Calculated properties

Crystal & System & Theory & Remark & Initial-state O 1s core-level binding energy shift relative to the O average in the defect-free film [eV] & Initial-state O 1s core-level binding energy shift relative to the same atom in the defect-free structure [eV] \\
\hline
amorphous InGaZnO4 quenched at 270 K/ps & O atom (bonded to 1 In and 2 Ga; 3.26 Å from the defect) at an O vacancy (charge +2; the missing O was bonded to 3 In and 1 Ga; nearest metals In at 2.0 Å, In at 2.2 Å, Ga at 2.8 Å, In at 2.8 Å and In at 3.5 Å) & r²SCAN & not checked against measurements; a learned potential made the glass; the structure isn't a minimum in HSE06; includes a lasting rearrangement of the glass; without the cell's charged background, about 0.2 eV higher per unit of positive charge; with the core hole its sign may differ & 0.04 & -0.23 \\